Computed values

V₂AlC in P6₃/mmc, #194, antimony interstitial | optB86b-vdW on r2SCAN geometries (remark: not checked against measurements; it pushes an atom of Al off its site) | solution energy of Sb relative to bulk Sb: 4.10 eV
amorphous In-Ga-Zn oxide (In:Ga:Zn = 3:2:1), O atom (bonded to 3 In at 2.03 to 2.07 Å), defect-free, quenched sample 4 | LAK on r2SCAN geometries (remark: such values missed their lab check; a learned potential made the glass) | electric quadrupole coupling constant C_Q of the O-17 nucleus: 5.02 MHz
the reaction CH3CH(CH3)OH* → CH3CH(CH2)OH* + H* on Ru(0001) precovered with 1.3 hfac per nm², 1.59 nm² cell, hfac: hexafluoroacetylacetonate | rev-vdW-DF2 | d(C–H) at the transition state for the bond being cleaved: 1.56 Å | TS imaginary mode frequency with a frozen slab (absolute value): 938 cm^-1 | total net Bader charge of the adsorbed species in the TS geometry: 0.01 e | E_ZPE(TS) − E_ZPE(IS): -0.13 eV
single N adatom on uncoated TiC(100) | r2SCAN+rVV10 | nearest-neighbor C distance at the lowest-energy site: 1.21 Å | height above the topmost atom of the clean surface at the most stable adsorption site: 1.36 Å | Bader charge at the lowest-energy site: -1.40 e | absolute Hirshfeld spin moment of the adatom at its most stable site: 0.00 μB
gaseous InF2(NH2), name: amidodifluoroindium | binary-encounter-Bethe (BEB) theory on G0W0 levels//ωB97X-D3(BJ) (remark: not checked against measurements) | ionization rate constant Kiz for Maxwellian electrons at Te = 2 eV: 9e-17 m³/s | ionization rate constant Kiz for Maxwellian electrons at Te = 3 eV: 9.5e-16 m³/s | ionization rate constant Kiz for Maxwellian electrons at Te = 5 eV: 7.6e-15 m³/s | ionization rate constant Kiz for Maxwellian electrons at Te = 10 eV: 4.7e-14 m³/s
aqueous conversion of [ZnBr2(H2O)2] (tetrahedral, singlet) to [ZnBr2(H2O)4] (octahedral, singlet), H₂O(l) used to balance the equation | PBE0-D3(BJ)/SMD//B3LYP-D4 with no outer waters (remark: not checked against measurements) | change in standard Gibbs free energy at 25 °C: 36.1 kJ/mol
amorphous InZnO_x (In/Zn = 1/3), metal with a share of the trapped electrons at an O vacancy holding one H (charge -1; with two electrons trapped on metals) | LAK on r2SCAN geometries (remark: such values missed their lab check, which had only other elements; a learned potential made the glass; most sites may ionize in a larger cell; some sites aren't minima in HSE06; some sites include a lasting rearrangement of the glass; most sites are probably less stable than at charge +1) | ¹¹⁵In NMR quadrupolar coupling magnitude abs(C_Q), averaged over the 3 sites with 5 In–O bonds each: 238 MHz
α-cristobalite SiO2(101) with 4.9 single silanols per nm², reaction In-O-H* + InMe3 → In-O-InMe2* + CH4 (next cycle's ligand exchange; following O-H* + InMe3 → O-InMe2* + CH4 and then O-InMe2* + H2O → O-InMe(OH)* + CH4 and then O-InMe(OH)* + H2O → O-In(OH)2* + CH4; the grafted In is bonded to one O and one OH of the surface), 1.63 nm² cell | r2SCAN+rVV10 (remark: this method missed its lab check on barriers; the reference surface relaxed to a lower form; the starting fragment isn't quite the equation's) | Ea (from the adsorbed state): 0.70 eV | ΔE‡ relative to separated reactants: -0.14 eV | overall Ea (max. rise from any state to a later state, incl. desorption): 0.70 eV